DFT results

At the AMSET without the carriers' screening of phonons (r2SCAN's bands fitted to HSE06's, with spin-orbit coupling) level, Cd2AuGaTe4 in I-42m (temperature: 600, bands: hse06, carriers: holes, doping: 19) shows a Seebeck coefficient with 10¹⁹ holes per cm³ at 600 K by AMSET of 349 μV/K, a peak power factor with holes at 600 K by AMSET of 14.8 μW/(cm K²), a peak power factor with holes at 600 K by AMSET along the best axis of 14.9 μW/(cm K²), a ratio of the best axis's peak power factor with holes at 600 K by AMSET to the worst axis's at that doping of 1.0 and a peak figure of merit with holes at 600 K for an assumed lattice of 0.56.
According to AMSET without the carriers' screening of phonons (r2SCAN's bands fitted to HSE06's, with spin-orbit coupling), Zn2AuInTe4 in I-4 (temperature: 600, bands: hse06, carriers: holes, doping: 19) has a Seebeck coefficient with 10¹⁹ holes per cm³ at 600 K by AMSET of 348 μV/K, a peak power factor with holes at 600 K by AMSET of 17.6 μW/(cm K²), a peak power factor with holes at 600 K by AMSET along the best axis of 17.9 μW/(cm K²), a ratio of the best axis's peak power factor with holes at 600 K by AMSET to the worst axis's at that doping of 1.0 and a peak figure of merit with holes at 600 K for an assumed lattice of 0.68.
At the AMSET without the carriers' screening of phonons (r2SCAN's bands fitted to HSE06's, with spin-orbit coupling) level, VCu$_2$TlTe$_4$ in Cc, monoclinic (temperature: 600, bands: hse06, carriers: holes, doping: 19) shows a Seebeck coefficient with 10¹⁹ holes per cm³ at 600 K by AMSET of 405 μV/K, a peak power factor with holes at 600 K by AMSET of 7.9 μW/(cm K²), a peak power factor with holes at 600 K by AMSET along the best axis of 10.0 μW/(cm K²), a ratio of the best axis's peak power factor with holes at 600 K by AMSET to the worst axis's at that doping of 1.8 and a peak figure of merit with holes at 600 K for an assumed lattice of 0.33.
At the AMSET without the carriers' screening of phonons (r2SCAN's bands fitted to HSE06's, with spin-orbit coupling) level, NiCs$_2$O$_4$ in Pnma, orthorhombic (temperature: 600, bands: hse06, carriers: holes, doping: 19) shows a Seebeck coefficient with 10¹⁹ holes per cm³ at 600 K by AMSET of 617 μV/K, a peak power factor with holes at 600 K by AMSET of 0.3 μW/(cm K²), a peak power factor with holes at 600 K by AMSET along the best axis of 0.6 μW/(cm K²), a ratio of the best axis's peak power factor with holes at 600 K by AMSET to the worst axis's at that doping of 5.5 and a peak figure of merit with holes at 600 K for an assumed lattice of 0.02.
At the AMSET without the carriers' screening of phonons (r2SCAN's bands fitted to HSE06's, with spin-orbit coupling) level, Ga$_2$Te$_5$ in Cmc2$_1$, orthorhombic shows a Seebeck coefficient with 10¹⁹ holes per cm³ at 600 K by AMSET of 452 μV/K, a rate at which polar phonons scatter holes in the pure crystal at 600 K of 171.4 per ps, a share of polar phonons in the pure crystal's scattering of holes at 600 K of 85 % and a conductivity with 10¹⁹ holes per cm³ at 600 K by AMSET of 17 S/cm.
At the AMSET without the carriers' screening of phonons (r2SCAN's bands fitted to HSE06's, with spin-orbit coupling) level, AlGa$_4$InRu$_2$ in Pnnm, orthorhombic (temperature: 600, bands: hse06, carriers: holes, doping: 19) shows a Seebeck coefficient with 10¹⁹ holes per cm³ at 600 K by AMSET of 279 μV/K, a peak power factor with holes at 600 K by AMSET of 16.9 μW/(cm K²), a peak power factor with holes at 600 K by AMSET along the best axis of 21.9 μW/(cm K²), a ratio of the best axis's peak power factor with holes at 600 K by AMSET to the worst axis's at that doping of 3.0 and a peak figure of merit with holes at 600 K for an assumed lattice of 0.65.
At the AMSET without the carriers' screening of phonons (r2SCAN's bands fitted to HSE06's, with spin-orbit coupling) level, Cu$_2$SiTe$_3$ in Cmc2$_1$, orthorhombic (temperature: 600, bands: hse06, carriers: holes, doping: 19) shows a Seebeck coefficient with 10¹⁹ holes per cm³ at 600 K by AMSET of 343 μV/K, a peak power factor with holes at 600 K by AMSET of 37.7 μW/(cm K²), a peak power factor with holes at 600 K by AMSET along the best axis of 45.6 μW/(cm K²), a ratio of the best axis's peak power factor with holes at 600 K by AMSET to the worst axis's at that doping of 2.0 and a peak figure of merit with holes at 600 K for an assumed lattice of 1.19.
According to AMSET without the carriers' screening of phonons (r2SCAN's bands fitted to HSE06's, with spin-orbit coupling), Sn$_4$GaTlK$_2$ in Cc, monoclinic (temperature: 600, bands: hse06, carriers: holes, doping: 19) has a Seebeck coefficient with 10¹⁹ holes per cm³ at 600 K by AMSET of 338 μV/K, a peak power factor with holes at 600 K by AMSET of 46.5 μW/(cm K²), a peak power factor with holes at 600 K by AMSET along the best axis of 71.6 μW/(cm K²), a ratio of the best axis's peak power factor with holes at 600 K by AMSET to the worst axis's at that doping of 2.4 and a peak figure of merit with holes at 600 K for an assumed lattice of 1.35.
At the AMSET without the carriers' screening of phonons (r2SCAN's bands fitted to HSE06's, with spin-orbit coupling) level, LaPb$_2$NaSe$_4$ in Imma, orthorhombic (temperature: 600, bands: hse06, carriers: holes, doping: 19) shows a Seebeck coefficient with 10¹⁹ holes per cm³ at 600 K by AMSET of 339 μV/K.
At the AMSET without the carriers' screening of phonons (r2SCAN's bands fitted to HSE06's, with spin-orbit coupling) level, sulvanite TaCu$_3$Te$_4$ (temperature: 600, bands: hse06, carriers: holes, doping: 19) shows a Seebeck coefficient with 10¹⁹ holes per cm³ at 600 K by AMSET of 375 μV/K.
At the AMSET without the carriers' screening of phonons (r2SCAN's bands fitted to HSE06's, with spin-orbit coupling) level, LiHg2InTe4 in I-4 (temperature: 600, bands: hse06, carriers: holes, doping: 19) shows a Seebeck coefficient with 10¹⁹ holes per cm³ at 600 K by AMSET of 371 μV/K, a peak power factor with holes at 600 K by AMSET of 9.4 μW/(cm K²), a peak power factor with holes at 600 K by AMSET along the best axis of 9.5 μW/(cm K²), a ratio of the best axis's peak power factor with holes at 600 K by AMSET to the worst axis's at that doping of 1.0 and a peak figure of merit with holes at 600 K for an assumed lattice of 0.41.
According to AMSET without the carriers' screening of phonons (r2SCAN's bands fitted to HSE06's, with spin-orbit coupling), TlIn3S3 in Pnnm (temperature: 600, bands: hse06, carriers: holes, doping: 19) has a Seebeck coefficient with 10¹⁹ holes per cm³ at 600 K by AMSET of 421 μV/K, a peak power factor with holes at 600 K by AMSET of 4.3 μW/(cm K²), a peak power factor with holes at 600 K by AMSET along the best axis of 8.0 μW/(cm K²), a ratio of the best axis's peak power factor with holes at 600 K by AMSET to the worst axis's at that doping of 4.3 and a peak figure of merit with holes at 600 K for an assumed lattice of 0.22.